{"compound": "PmAg5Zn", "space_group": "I-4m2", "method": "r2SCAN meta-GGA", "formation energy [eV per atom]": -0.18}
{"compound": "KVCl2F2", "space_group": "P4/mbm", "method": "r²SCAN+U", "formation energy [eV per atom]": -2.51}
{"compound": "HT-clinoenstatite MgSiO3", "method": "r2SCAN meta-GGA", "formation energy [eV per atom]": -3.06, "experimental value": "MgSiO3 (enstatite, Pbca): formation enthalpy = -1550 kJ/mol (298 K)"}
{"compound": "sodium lithium cadmium phosphide (NaLi2Cd3P3)", "space_group": "I-4m2", "method": "r2SCAN meta-GGA", "formation energy [eV per atom]": -0.51}
{"compound": "barium manganese oxide (Ba3Mn5O8)", "space_group": "P-4", "method": "r²SCAN+U", "formation energy [eV per atom]": -2.23}
{"compound": "lithium manganese niobium oxide (Li2Mn3NbO8)", "space_group": "C2/m", "method": "r²SCAN+U", "formation energy [eV per atom]": -2.31}
{"compound": "barium mercury oxide (BaHgO2)", "space_group": "R-3m", "method": "r2SCAN meta-GGA", "formation energy [eV per atom]": -1.78}
{"compound": "YFe(BO3)2", "space_group": "R-3", "method": "DFT (PBE)", "formation energy [eV per atom]": -2.42}
{"compound": "Cr2SiO4", "space_group": "P-1", "method": "PBE+U", "formation energy [eV per atom]": -2.43}
{"compound": "rubidium scandium selenide (RbScSe2)", "space_group": "R-3m", "method": "r²SCAN+rVV10", "formation energy [eV per atom]": -1.86}
{"compound": "CoVO3F", "space_group": "P21/m", "method": "r²SCAN+U", "formation energy [eV per atom]": -2.17}
{"compound": "Li8Sb2O9", "space_group": "P-1", "method": "r2SCAN meta-GGA", "formation energy [eV per atom]": -2.01}
{"compound": "barium chromium selenide (BaCrSe2)", "space_group": "P4/nmm", "method": "DFT (PBE)", "formation energy [eV per atom]": -1.18}
{"compound": "AlO(OH)", "space_group": "Pmn21", "method": "r2SCAN meta-GGA", "formation energy [eV per atom]": -2.47, "experimental value": "AlO(OH) (boehmite, Cmcm): formation enthalpy = -2.591 eV/atom (298 K)"}
{"compound": "LiHS", "space_group": "C2", "method": "r2SCAN meta-GGA", "formation energy [eV per atom]": -0.85, "experimental value": "LiHS (phase not stated): formation enthalpy = -60.1 kcal/mol (298 K)"}
{"compound": "lithium silver bismuth sulfide (Li4AgBiS4)", "space_group": "R-3m", "method": "r²SCAN+rVV10", "formation energy [eV per atom]": -0.99}
{"compound": "potassium aluminum telluride (KAlTe2)", "space_group": "I-4m2", "method": "r2SCAN meta-GGA", "formation energy [eV per atom]": -0.90}
{"compound": "KAsO3", "space_group": "Pbcm", "method": "r2SCAN meta-GGA", "formation energy [eV per atom]": -1.66}
{"compound": "lithium chromium oxide (Li8Cr2O9)", "space_group": "P-1", "method": "r2SCAN meta-GGA", "formation energy [eV per atom]": -2.12}
{"compound": "MgIn2SnSb4", "space_group": "I-42m", "method": "r2SCAN meta-GGA", "formation energy [eV per atom]": -0.23}
{"compound": "GaRuO4", "space_group": "Cmmm", "method": "r2SCAN meta-GGA", "formation energy [eV per atom]": -1.45}
{"compound": "Fe-Rh-Zn compound FeRh2Zn", "space_group": "P4/mmm", "method": "r2SCAN meta-GGA", "formation energy [eV per atom]": -0.40}
{"compound": "magnesium copper beryllium silicide (Mg2Cu2BeSi)", "space_group": "Cmcm", "method": "r2SCAN meta-GGA", "formation energy [eV per atom]": -0.17}
{"compound": "Th-U-Rh compound ThURh2", "space_group": "F-43m", "method": "DFT (PBE)", "formation energy [eV per atom]": -0.41}